Simulation summary

r2SCAN with semicore states predicts that a Zn atom (bonded to 5 O at 1.88 to 2.46 Å) in InGaZnO$_4$ in a low-density amorphous state at 4.75 g/cm³ (defect-free, quenched sample 2) (remark: such values missed their lab check; a learned potential made the glass) has a zinc-67 quadrupolar coupling C_Q of -29.0 MHz.

DFT (r2SCAN) gives a Zn atom (bonded to 4 O at 1.95 to 2.09 Å) in non-crystalline In–Ga–Zn oxide with [In]:[Ga]:[Zn] = 2:1:2 (defect-free, quenched sample 3) (remark: such values missed their lab check; a learned potential made the glass; the sign means little, as η is near 1) a zinc-67 quadrupolar coupling C_Q of 18.2 MHz and an EFG tensor asymmetry of 0.93.

HSE06 on r2SCAN geometries predicts that a Zn atom (bonded to 4 O; 3.45 Å from the defect) at an O vacancy holding one H (charge +1; as H on metal; the missing O was bonded to 2 In and 2 Zn; nearest metals In at 2.1 Å, Zn at 2.2 Å, In at 2.5 Å, Zn at 2.7 Å and Zn at 2.7 Å) in amorphous InZnO_x (In/Zn = 1/3) (remark: such values missed their lab check; a learned potential made the glass) has a zinc-67 quadrupolar coupling C_Q of -4.6 MHz.